DFT results

formula	symmetry	system	functional	mean distance to the nearest neighbour [Å]	distance between the film's outermost nuclei [Å]	shortest distance between two atoms [Å]
Ni3Sn	Pmmn	(100) surface, 8.4 Å film	DFT-PBEsol	2.517	6.628	2.487
NiFeB₂(010) surface	Amm2, No. 38	film 4.4 angstroms in thickness	DFT-PBE	1.932	2.924	1.743